| compound | theory | remark | 0 K thermochemical threshold energy [eV] |
|---|---|---|---|
| formation of the SbClI⁺/Cl⁻ ion pair in electron collisions with free SbCl2I molecules | r²SCAN-D4//ωB97X-D3(BJ) | not checked against measurements | 7.75 |